DFT results

| crystal | space group | system | functional | V/N [Å^3/atom] |
|---|---|---|---|---|
| Mo3ReS5Se3 | P3m1 | +1.6% biaxial strain in the (0001) plane | PBE+D3(BJ) | 18.7 |
| InGa2AlSb4 | R3m | - | DFT (r2SCAN) | 30.6 |
| In4N3As | Amm2 | - | DFT (PBE) | 19.1 |
| ordered Zr₀.₂₅Ti₀.₇₅N | Cmmm, #65 | (001) biaxial strain, ε = -1.6% | PET-MAD-S 1.6 (machine-learned potential) | 10.0 |
| Ti₄ZnPbC₂ | P6̄m2, #187 | - | vdW-DF2 | 15.9 |
| Ge11C3 | Cm | - | DFT (PBEsol) | 17.5 |
| HfSi₂N₄ | Cc, #9 | at 2 gigapascals | DFT (PBEsol) | 10.5 |
| AgLi₂CuS₂ | P6̄m2, #187 | - | DFT (PBEsol) | 15.6 |